Calculated properties

When ThNa₄S₄ (space group C2/m, No. 12) is calculated with r²SCAN+rVV10, the ΔE(VB1–VB2) is 0.00 eV.

We ran r²SCAN+rVV10 on HgRbSe (space group Pmm2, No. 25) and found that its ΔE(VB1–VB2) is 0.00 eV.

We ran DFT-r2SCAN on CaHoCuS3 (space group Cmcm) and found that its ΔE(VB1–VB2) is 0.00 eV.

We ran r²SCAN+rVV10 on Ho₃DyRb₄Se₈ (space group R3̄m, No. 166) and found that its ΔE(VB1–VB2) is 0.00 eV.

When In₅CuS₈ (space group C2, No. 5) is calculated with DFT-r2SCAN, the ΔE(VB1–VB2) is 0.00 eV.

When C₁₅H₁₃Br₄NO₄ (space group P1̄, No. 2) is calculated with r²SCAN+rVV10, the ΔE(VB1–VB2) is 0.25 eV.

When Ba2CuPO (space group P21/m) is calculated with DFT-r2SCAN, the ΔE(VB1–VB2) is 0.09 eV.

We ran DFT-r2SCAN on TaTl₂RbF₈ (space group P2/m, No. 10) and found that its ΔE(VB1–VB2) is 0.76 eV.

We ran r²SCAN+rVV10 on ZrMgLi₂Te₄ (space group P2/m, No. 10) and found that its ΔE(VB1–VB2) is 0.00 eV.

We ran r²SCAN+rVV10 on Mg₅BaSb₄ (space group P3̄m1, No. 164) and found that its ΔE(VB1–VB2) is 0.13 eV.

When Be₂K₂O₃ (space group P2₁/c, No. 14) is calculated with DFT-r2SCAN, the ΔE(VB1–VB2) is 0.15 eV.

When RbKSiTe2S (space group C2/m) is calculated with r²SCAN+rVV10, the ΔE(VB1–VB2) is 0.09 eV.

We ran DFT-r2SCAN on Zr₂ThBa₃O₉ (space group P3̄m1, No. 164) and found that its ΔE(VB1–VB2) is 0.03 eV.

We ran DFT-r2SCAN on VZrAgO₅ (space group C2/c, No. 15) and found that its ΔE(VB1–VB2) is 0.02 eV.

When Zn₂OSe (space group I4̄2d, No. 122) is calculated with DFT-r2SCAN, the ΔE(VB1–VB2) is 0.27 eV.

When LiHC2O2 (space group P-1) is calculated with DFT-r2SCAN, the ΔE(VB1–VB2) is 0.01 eV.

We ran r²SCAN+rVV10 on Dy₂PmTl₃S₆ (space group C2/m, No. 12) and found that its ΔE(VB1–VB2) is 1.05 eV.

We ran r²SCAN+rVV10 on FrPH (space group P1, No. 1) and found that its ΔE(VB1–VB2) is 0.13 eV.

We ran r²SCAN+rVV10 on C₁₂H₁₄Cl₂O₄ (space group C2/c, No. 15) and found that its ΔE(VB1–VB2) is 0.00 eV.

We ran r²SCAN+rVV10 on Sn₂PaRb₃S₆ (space group C2/m, No. 12) and found that its ΔE(VB1–VB2) is 0.67 eV.

When C₁₂H₁₈N₄O₆U (space group P1̄, No. 2) is calculated with r²SCAN+rVV10, the ΔE(VB1–VB2) is 0.06 eV.

When BiNa₂CsBr₆ (space group R3, No. 146) is calculated with r²SCAN+rVV10, the ΔE(VB1–VB2) is 0.20 eV.

We ran r²SCAN+rVV10 on CuKCl₄ (space group P2₁/c, No. 14) and found that its ΔE(VB1–VB2) is 0.00 eV.

When Ga₅Sm₃O₁₂ garnet is calculated with DFT-r2SCAN, the ΔE(VB1–VB2) is 0.00 eV.

We ran r²SCAN+rVV10 on matlockite-type BaBrF (space group P4/nmm) and found that its ΔE(VB1–VB2) is 0.00 eV.

We ran r²SCAN+rVV10 on BiCdSe2Br (space group Pnma) and found that its ΔE(VB1–VB2) is 0.00 eV.

When Na2Ca3CeSe6 (space group C2/m) is calculated with r²SCAN+rVV10, the ΔE(VB1–VB2) is 0.00 eV.

When RhBa₆P₂Cl₃ (space group C2/m, No. 12) is calculated with r²SCAN+rVV10, the ΔE(VB1–VB2) is 0.01 eV.

When TlFr₂AsCl₆ (space group Fm3̄m, No. 225) is calculated with r²SCAN+rVV10, the ΔE(VB1–VB2) is 2.43 eV.

When PaOSeCl (space group R3m, No. 160) is calculated with r²SCAN+rVV10, the ΔE(VB1–VB2) is 0.00 eV.

We ran r²SCAN+rVV10 on ordered BiSeI₀.₅Cl₀.₅ (space group P3m1, No. 156) and found that its ΔE(VB1–VB2) is 0.27 eV.

We ran r²SCAN+rVV10 on Mg₂PbRb₃Cl₉ (space group P3̄m1, No. 164) and found that its ΔE(VB1–VB2) is 0.45 eV.